Calculated properties

When ZrIr2Ga [I4/mmm] is calculated with WC, the mean density of states in a window of roughly ±0.2 eV centred on E_F is 0.252 states/eV per atom and the average band velocity magnitude at E_F is 8.083 10⁵ m/s. When InGaP₂O₈ [C2, monoclinic] is calculated with r2SCAN (remark: without LO-TO splitting), the highest Γ-point phonon frequency is 1163 cm-1. We ran r2SCAN+rVV10 on Ta₂MoNi [P4/mmm, tetragonal] and found that its formation energy per atom is -0.1 eV per atom. We ran PET-OMat-S (machine-learned potential) on In₇Pb₂ [P3̄1m, trigonal] and found that its formation energy per atom is 0.0 eV per atom. When W₄AuSnC₂ [P6̄m2, hexagonal] is calculated with PBEsol, the formation energy per atom is 0.2 eV per atom. We ran r2SCAN on Ba2AuO2F [R-3m] (remark: doubtful) and found that its hole eff. mass (directional harmonic avg.) is 4.040 mₑ. When BaZnH2O2At2 [Cm] is calculated with rMGGAC, the calculated minimum vertical band gap is 3.333 eV. We ran HSE12s on Pb2HgSeTe2 [P1] and found that its calculated electronic band gap is 1.0 eV. When Hf₂Cu₂Si₂AsP [P4mm, tetragonal] is calculated with HSE06, the volume per atom is 15 Å3/atom. When Ni₂As [Fm3̄m, cubic] is calculated with GAM, the volume per atom is 14 Å3/atom. When SnFe2I6 [C2/m] is calculated with r2SCAN (remark: doubtful: it includes the strain energy of another functional's geometry), the formation energy per atom is -0.5 eV per atom. We ran r2SCAN+SOC on Zn [R3̄m, rhombohedral] and found that its basal-plane resistivity scaling figure of merit (ρ_0λ) is 9.284 10⁻¹⁶ Ω m² and its ρ_0λ along c is 8.382 10⁻¹⁶ Ω m². When Ta₃Mn₂ [R3̄m, rhombohedral] is calculated with PBEsol, the mean density of states in a window of roughly ±0.2 eV centred on E_F is 0.589 states/eV per atom, the VRH shear modulus G is 88.79 GPa, the VRH-averaged elastic modulus E is 236.8 GPa, the elastic modulus C11 is 348.9 GPa, the elastic modulus C12 is 187.7 GPa and the elastic modulus C13 is 184.8 GPa. We ran HISS on anti-CdI2-type Ti₂O (+1% uniaxial strain along [1-100]) and found that its mean density of states in a window of roughly ±0.2 eV centred on E_F is 0.229 states/eV per atom, its average band velocity magnitude at E_F is 5.502 10⁵ m/s, its ΔE vs. the undeformed cell is 1.165 meV/atom and its longitudinal stress in uniaxial tension (+) or compression (−) is 3.286 GPa. When LaInTe₂ [R3m, rhombohedral] is calculated with SCAN0, the calculated minimum vertical band gap is 2.847 eV. When Pb₄GeSn₃ [P4̄3m, cubic] is calculated with HSE06, the formation energy per atom is 0.2 eV per atom. We ran MACE-MPA-0 (machine-learned potential) on NaSr₂InI₄Br₂ [P1, triclinic] and found that its formation energy per atom is -1.6 eV per atom. We ran BEEF-vdW on BaAu₃Ga₂ [P6/mmm, hexagonal] (on the lattice of BaPd3Ga2) and found that its mean density of states in a window of roughly ±0.2 eV centred on E_F is 0.486 states/eV per atom. When CrW₃Cu₄Al₄ [I4mm, tetragonal] is calculated with HSE06, the volume per atom is 14 Å3/atom. We ran PBEsol on BiSeO [I4/mmm] and found that its elastic modulus C33 is 115.4 GPa, its elastic modulus C44 is 5.32 GPa and its ν_H is 0.382. We ran HSE06 on Pd₅Pt [P4/mmm, tetragonal] and found that its wavenumber of the lowest-lying optical phonon at the Brillouin zone centre (negative if imaginary) is 61.05 cm-1. When FrNaHgS₂ [I4̄m2, tetragonal] is calculated with PBEsol, the hole eff. mass (directional harmonic avg.) is 0.395 mₑ, the VRH shear modulus G is 13.55 GPa, the VRH-averaged elastic modulus E is 34.32 GPa, the elastic modulus C11 is 54.15 GPa and the elastic modulus C12 is 13.44 GPa. When MnCo₄ [I4/m, tetragonal] is calculated with LDA (remark: doubtful), the magnetic moment is 0.4 μ_B/atom. We ran PET-OMat-S (machine-learned potential) on Nb₇Mo [P4/mmm, tetragonal] and found that its wavenumber of the lowest-lying optical phonon at the Brillouin zone centre (negative if imaginary) is 101.8 cm-1. When stannite Cu2ZnGeS4 [I-42m] (+2.4% uniaxial strain along [001]) is calculated with LDA, the ΔE vs. the undeformed cell is 2.198 meV/atom and the longitudinal stress in uniaxial tension (+) or compression (−) is 1.698 GPa. When TaPt [Cmcm] (-3% biaxial strain in the (010) plane) is calculated with PET-OMAD-S (machine-learned potential), the wavenumber of the lowest-lying optical phonon at the Brillouin zone centre (negative if imaginary) is 89.15 cm-1. When Zr2Ta2CoIrSi4 [C222] is calculated with HSE06, the calculated electronic band gap is 0.0 eV. We ran PBEsol+U on CdSiN₂ [I4̄2d, tetragonal] (at 15 GPa) and found that its ⟨ε_∞⟩ is 5.628, its long-wavelength index of refraction (isotropic average) is 2.372 and its linear birefringence (e-ray index minus o-ray index) is -0.066. When Ba₂Ag₂SeTeF₂ [P4mm, tetragonal] is calculated with r2SCAN, the hole eff. mass (directional harmonic avg.) is 0.609 mₑ. We ran SevenNet-l3i5 (machine-learned potential) on Sr₂YScAg₂Se₆ [Cm, monoclinic] (remark: without LO-TO splitting) and found that its highest Γ-point phonon frequency is 227 cm-1. We ran PBEsol on AgAl₂O₃Br [Cm, monoclinic] and found that its formation energy per atom is -2.0 eV per atom. When Mg₂SeTe [R3̄m, rhombohedral] (-0.5% uniaxial strain along [1-100]) is calculated with optB88-vdW, the volume per atom is 24 Å3/atom.